DFT results

Ir6MoTi (No. 123)
functional: r²SCAN
computed VBM–CBM gap: 0.00 eV

Tl3YSb2S6 (C2/m)
functional: r²SCAN+rVV10
mean Bader charge on thallium atoms: 0.60 e
mean Bader charge on yttrium atoms: 2.00 e
mean Bader charge on antimony atoms: 1.29 e
mean Bader charge on sulfur atoms: -1.06 e

CoGaRuTa (No. 216)
functional: r²SCAN
unscreened Drude ħω_p: 2.97 eV
lowest volume plasmon energy Ep: 19.79 eV
solar absorptivity of the opaque material: 52 %
fraction of daylight transmitted by a 10-nm-thick film: 22 %
average interband dielectric loss factor ε″ over the 800–2500 nm band: 17

C7H6CoN4 (No. 15)
functional: r²SCAN+rVV10
bulk modulus divided by modulus of rigidity: 3.69
speed of longitudinal sound waves: 4.04 km/s
transverse sound velocity: 1.80 km/s
average speed of sound: 2.04 km/s
Debye temperature θD: 268 K
minimum lattice thermal conductivity κ_min: 0.83 W/mK

Cl6Cs2RbY (No. 59)
functional: r²SCAN+rVV10
first-neighbor distance r(Y–Cl): 2.61 Å
first-neighbor distance r(Rb–Cl): 3.12 Å
first-neighbor distance r(Cs–Cl): 3.49 Å

C7H14CdN2O11P2 (No. 2)
functional: r²SCAN+rVV10 shifted to the HSE06 gap
zero-frequency electronic refractive index: 1.72
ε_inf: 2.96
optical constant n at 589 nm: 1.76
Δn (long-wavelength limit): 0.244
Δn at 589 nm: 0.279
Vd: 23

Hf4La8MgO20 (No. 6)
functional: r²SCAN
V/N: 16.1 Å3/atom

Pu3Rb2Se6 (No. 12)
functional: r²SCAN+rVV10
first-neighbor distance r(Pu–Se): 2.87 Å
first-neighbor distance r(Rb–Se): 3.44 Å

AsIrNiO6 (No. 163)
functional: r²SCAN+U
d ln μ/d ln V of the magnetic moment μ: 0.33
bulk modulus: 153 GPa

Cs2F5Fe (No. 123)
functional: HSE
computed VBM–CBM gap: 4.90 eV

HfS4U (No. 74)
functional: r²SCAN+rVV10
mean Bader atomic volume of uranium: 19.6 Å3
mean Bader atomic volume of hafnium: 12.2 Å3
mean Bader atomic volume of sulfur: 30.9 Å3

Tl2Cu2MnBr6 (C2/m)
functional: r²SCAN+U+rVV10
convex hull distance ΔE_hull: 69 meV per atom
crystallographic density Dx: 5.79 g/cm3
formation energy with SOC: -0.728 eV/atom

CoCuZr2 (No. 11)
functional: r²SCAN
max. atomic-sphere spin moment ms: 0.75 μ_B

ordered Mg0.5Zn1.5Al (No. 15)
functional: r²SCAN
real permittivity ε′ at 633 nm: -28
dielectric loss factor ε″ at 633 nm wavelength: 23

Ag2GdZn3 (No. 191)
functional: r²SCAN
formation enthalpy: -0.26 eV/atom

Ba3O9Pt2Sr (No. 164)
functional: r²SCAN
magnetic moment on the platinum atom: 0.34 μ_B

Ag2Cl2F (No. 9)
functional: r²SCAN
first-neighbor distance r(Ag–F): 2.21 Å
first-neighbor distance r(Ag–Cl): 2.51 Å

AlCl6HgNa (No. 5)
functional: r²SCAN+rVV10
mean Bader atomic volume of sodium: 9.6 Å3
mean Bader atomic volume of mercury: 26.8 Å3
mean Bader atomic volume of aluminum: 4.6 Å3
mean Bader atomic volume of chlorine: 34.8 Å3

Au2Sc2Y (No. 127)
functional: r²SCAN
mean Bader atomic volume of yttrium: 21.0 Å3
mean Bader atomic volume of scandium: 12.5 Å3
mean Bader atomic volume of gold: 32.4 Å3

Pd3Si (I-4)
functional: r²SCAN
formation enthalpy: -0.58 eV/atom
experiment: Pd3Si (Pnma): formation enthalpy = -253 kJ/mol, or -0.655 eV/atom (298 K)

AsC2GaNb4 (No. 187)
functional: r²SCAN
first-neighbor distance r(Nb–C): 2.20 Å
first-neighbor distance r(Nb–As): 2.65 Å
first-neighbor distance r(Nb–Ga): 2.81 Å

Bi10Mo3O24 (No. 5)
functional: r²SCAN
6s orbital population per Bi atom (occupied states): 1.7
occupied Bi 6s band centre relative to the VBM: -7.93 eV
6p orbital population per Bi atom (occupied states): 1.3
occupied Bi 6p band centre relative to the VBM: -3.33 eV
4d orbital population per Mo atom (occupied states): 3.4
occupied Mo 4d band centre relative to the VBM: -4.41 eV

HfPSbTi (No. 187)
functional: r²SCAN
V/N: 19.3 Å3/atom

B2Ca3N4 (No. 58)
functional: r²SCAN
electron effective mass: 0.46 m_0

AsFe2I8 (No. 8)
functional: r²SCAN+U+rVV10
mean Bader atomic volume of iron: 14.9 Å3
mean Bader atomic volume of arsenic: 18.8 Å3
mean Bader atomic volume of iodine: 46.5 Å3

AgF6Zn (No. 148)
functional: r²SCAN
G: 24.3 GPa
modulus of elasticity: 57.4 GPa
Poisson's ratio: 0.18
crystallographic density Dx: 4.67 g/cm3
bulk modulus: 25.5 GPa
universal elastic anisotropy index: 3.5

CuGePt2 (No. 123)
functional: r²SCAN
V/N: 14.2 Å3/atom

C2Cr3Ge2Ti (No. 156)
functional: r²SCAN
G: 92.7 GPa
modulus of elasticity: 215 GPa
Poisson's ratio: 0.16
crystallographic density Dx: 6.30 g/cm3
bulk modulus: 104 GPa
universal elastic anisotropy index: 0.04

CaCuSe3Y (No. 11)
functional: HSE
computed VBM–CBM gap: 1.44 eV

CaCu3O4 (Cmmm)
functional: r²SCAN shifted to the HSE06 gap
n (E ∥ a, λ = 589 nm): 2.83
refractive index at 589 nm for light polarized along b: 2.69
RI at 589 nm (along c): 1.86

HgTe2Y (No. 2)
functional: r²SCAN+rVV10
EFG Vzz (Y): 3.15 ×10²¹ V/m²
asymmetry parameter of the electric field gradient at Y: 0.29

Al3Ni4Ti2 (No. 164)
functional: r²SCAN
unscreened Drude ħω_p: 3.15 eV
lowest volume plasmon energy Ep: 16.29 eV
solar absorptivity of the opaque material: 47 %
fraction of daylight transmitted by a 10-nm-thick film: 23 %
spectral extent of optical hyperbolicity: 0.00 eV
average interband dielectric loss factor ε″ over the 800–2500 nm band: 30